Calculated properties

Q: What does the study of doping limits (r2SCAN, against HSE06's band edges) give for Pr2(CN2)NBr in #65?
A: The p-type doping limit above the valence-band top is 0.56 eV.

Q: What does the study of doping limits (r2SCAN, against HSE06's band edges) give for CaSO4 in P6222?
A: The p-type doping limit above the valence-band top is 0.90 eV, the n-type doping limit below the conduction-band bottom is 1.90 eV and the lower doping limit is 0.90 eV.